Ti6CO2 (P-31m) | r²SCAN | density of states within about 0.4 eV of the Fermi level 0.746 states/eV per atom
BaGa (P63/mmc), neutral Ga vacancy, 24-atom cell | SCAN (remark: doubtful) | density of states within about 0.4 eV of the Fermi level 0.774 states/eV per atom
W5Mo7 (P2/m, monoclinic) | r²SCAN+D3(BJ)-ATM | density of states within about 0.4 eV of the Fermi level 0.526 states/eV per atom
SrCa2Ga2 (P4/mbm, tetragonal) | PBEsol (remark: doubtful) | density of states within about 0.4 eV of the Fermi level 0.773 states/eV per atom